Ag2Br9Cs3Mn [P-3m1] was studied in r2SCAN+U+rVV10, where its mean Cs Bader volume equals 36.7 Å3, its mean Ag Bader volume equals 17.3 Å3, its mean Mn Bader volume equals 11.5 Å3 and its mean Br Bader volume equals 34.2 Å3. Within DFT (r2SCAN), S2Y [Pnma] is found to have a mean Y Bader volume of 14.1 Å3 and a mean S Bader volume of 23.3 Å3. Ta6NiSn2 [P-62m] was studied in DFT (r2SCAN), where its mean Ta Bader volume equals 17.1 Å3, its mean Ni Bader volume equals 14.6 Å3 and its mean Sn Bader volume equals 22.4 Å3. Within DFT (r2SCAN), CoPt2 [I4/mmm] is found to have a mean Co Bader volume of 9.7 Å3 and a mean Pt Bader volume of 16.2 Å3. AlNbO8Sr4 [P21/c] was studied in DFT (r2SCAN), where its mean Sr Bader volume equals 16.8 Å3, its mean Al Bader volume equals 3.6 Å3, its mean Nb Bader volume equals 8.8 Å3 and its mean O Bader volume equals 15.6 Å3. CuPdSe2 [Pmna] was studied in DFT (r2SCAN), where its mean Cu Bader volume equals 15.3 Å3, its mean Pd Bader volume equals 21.7 Å3 and its mean Se Bader volume equals 24.3 Å3. Within DFT (r2SCAN), Ba3Ga9Zn2 [Immm] is found to have a mean Ba Bader volume of 25.4 Å3, a mean Zn Bader volume of 20.2 Å3 and a mean Ga Bader volume of 22.4 Å3. ordered Hf0.5Ti0.5Zn2 [F-43m] was studied in DFT (r2SCAN), where its mean Hf Bader volume equals 16.7 Å3, its mean Ti Bader volume equals 13.1 Å3 and its mean Zn Bader volume equals 15.7 Å3. Within r2SCAN+U, Ag2CoF6Pd [P-1] is found to have a mean Ag Bader volume of 18.4 Å3, a mean Co Bader volume of 8.9 Å3, a mean Pd Bader volume of 15.3 Å3 and a mean F Bader volume of 11.9 Å3. Al2MgSr8 [Immm] was studied in DFT (r2SCAN), where its mean Sr Bader volume equals 29.4 Å3, its mean Mg Bader volume equals 72.3 Å3 and its mean Al Bader volume equals 71.5 Å3. Within DFT (r2SCAN), Mg2NdNi9 [R-3m] is found to have a mean Nd Bader volume of 17.1 Å3, a mean Mg Bader volume of 5.8 Å3 and a mean Ni Bader volume of 14.5 Å3. Within DFT (r2SCAN), InNb5Ru6 [P2/m] is found to have a mean Nb Bader volume of 13.2 Å3, a mean Ru Bader volume of 18.2 Å3 and a mean In Bader volume of 15.3 Å3. Within DFT (r2SCAN), InZnZr3 [P21/m] is found to have a mean Zr Bader volume of 19.1 Å3, a mean Zn Bader volume of 20.7 Å3 and a mean In Bader volume of 26.8 Å3. BaO3Si [P-1] was studied in DFT (r2SCAN), where its mean Ba Bader volume equals 25.4 Å3, its mean Si Bader volume equals 2.9 Å3 and its mean O Bader volume equals 17.6 Å3. RuSn2Y2 [Ibam] was studied in DFT (r2SCAN), where its mean Y Bader volume equals 18.3 Å3, its mean Ru Bader volume equals 23.1 Å3 and its mean Sn Bader volume equals 32.8 Å3. InMo6Te6 [C2/m] was studied in r2SCAN+rVV10, where its mean In Bader volume equals 28.0 Å3, its mean Mo Bader volume equals 15.3 Å3 and its mean Te Bader volume equals 37.7 Å3.